Computed values

## IrTlCs2Cl6 (Fm-3m)
MS2 results
remark: doubtful: it includes the strain energy of another functional's geometry
formation energy: -1.31 eV per atom

## C2GeSi7 (R3m)
PET-OMAD-S (machine-learned potential) results
formation energy: 0.27 eV per atom

## V2Mg2IBr7 (Cm)
rVV10 results
remark: not the ground state
formation energy: -1.39 eV per atom

## Ge2ScSbSe5 (R3m)
r2SCAN+rVV10 results
formation energy: -0.66 eV per atom

## NaRhSe2 (R-3m)
RPA@r2SCAN results
formation energy: -0.82 eV per atom

## VHfS4 (P2/m)
HSE06+D3(BJ) results
formation energy: -1.45 eV per atom

## CuTiZr2 (P4/mmm)
hybrid DFT (HSE06) results
remark: doubtful: it includes the strain energy of another functional's geometry
formation energy: -0.05 eV per atom

## Ag2ScGe (P4/mmm)
DFT-PBEsol results
formation energy: -0.32 eV per atom

## ZnGeSe2 (R3m)
r2SCAN+rVV10 results
formation energy: -0.43 eV per atom

## AlBiO3 (Amm2)
DFT (r2SCAN) results
formation energy: -2.26 eV per atom

## Mg3SSe2 (Immm)
hybrid DFT (HSE06) results
remark: doubtful: it includes the strain energy of another functional's geometry
formation energy: -1.46 eV per atom

## GaIrV6 (Pm-3)
r2SCAN-L results
formation energy: -0.36 eV per atom

## In2Mg2Sr (I4/mmm)
optB86b-vdW results
formation energy: -0.20 eV per atom

## Ru2Ca3Sr5N8 (P1)
hybrid DFT (HSE06) results
formation energy: -0.46 eV per atom

## BiHgRbBr3Cl3 (P1)
SOGGA results
remark: doubtful: it includes the strain energy of another functional's geometry
formation energy: -1.06 eV per atom

## Bi3Zn2Ba4P (Cm)
hybrid DFT (HSE06) results
formation energy: -0.92 eV per atom